{"compound": "gaseous Co(allyl)", "system": "name: (allyl)cobalt", "method": "ωB97M-V//ωB97X-D3(BJ)", "remark": "a ground state's spin is unsure", "weight of Co-centered 4s orbitals in the relaxed anion's excess-electron orbital [%]": 68, "weight of C-centered 2p orbitals in the relaxed anion's excess-electron orbital [%]": 5, "fraction of the relaxed anion's excess-electron orbital outside the occupied free-atom shells [%]": 23, "rms radius of the anion orbital holding the extra electron after geometry relaxation [Å]": 2.4}